Q: What does DFT (r2SCAN) give for YScSe₂ (R3̄m, #166)?
A: The electronic DOS in a window of about ±0.2 eV centered on the Fermi energy is 0.567 states/eV per atom, the average Fermi velocity is 6.176 10⁵ m/s, the orientationally averaged unscreened plasma frequency is 5.724 eV, the in-plane Drude plasma frequency is 5.695 eV, the Drude plasma frequency for light polarized along c is 5.781 eV and the ρ × λ (directional average) is 11.10 10⁻¹⁶ Ω m².

Task: estimate the DFT (r2SCAN) result for LaAgTe (P4/nmm, #129) (under uniaxial strain of +0.75% in the [100] direction).
Answer: electronic DOS in a window of about ±0.2 eV centered on the Fermi energy 0.223 states/eV per atom, strain energy Es 0.211 meV per atom and uniaxial normal stress (compression negative) 0.315 GPa

Q: What does rev-vdW-DF2 give for CdO (Fm3̄m, #225) ((110) in-plane biaxial strain of -1.5%)?
A: The electronic DOS in a window of about ±0.2 eV centered on the Fermi energy is 0.221 states/eV per atom, the average Fermi velocity is 2.234 10⁵ m/s, the strain energy Es is 3.655 meV per atom and the mean in-plane stress (negative in compression) is -2.939 GPa.

Q: What does PBEsol+SOC give for MgC2 (P6/mmm) (on the lattice of MgB2)?
A: The electronic DOS in a window of about ±0.2 eV centered on the Fermi energy is 0.424 states/eV per atom and the average Fermi velocity is 7.600 10⁵ m/s.

Q: What does DFT (LDA) give for Rh₂Ir (Immm, #71)?
A: The electronic DOS in a window of about ±0.2 eV centered on the Fermi energy is 1.117 states/eV per atom and the average Fermi velocity is 4.901 10⁵ m/s.

Task: estimate the GAM result for LaSnN (P4/nmm, #129) (in the LaSnO lattice).
Answer: electronic DOS in a window of about ±0.2 eV centered on the Fermi energy 0.826 states/eV per atom

Q: What does DFT (r2SCAN) give for Sr2Ag3In (Cm) (at 3 GPa)?
A: The electronic DOS in a window of about ±0.2 eV centered on the Fermi energy is 0.554 states/eV per atom.

Q: What does DFT-PBEsol give for IrCuMg₄ (P4/mmm, #123) (in the IrCuIn₄ lattice)?
A: The electronic DOS in a window of about ±0.2 eV centered on the Fermi energy is 0.344 states/eV per atom, the orientationally averaged unscreened plasma frequency is 5.321 eV, the in-plane Drude plasma frequency is 5.354 eV, the Drude plasma frequency for light polarized along c is 5.253 eV, the ρ × λ (directional average) is 14.59 10⁻¹⁶ Ω m² and the in-plane ρλ product is 14.56 10⁻¹⁶ Ω m².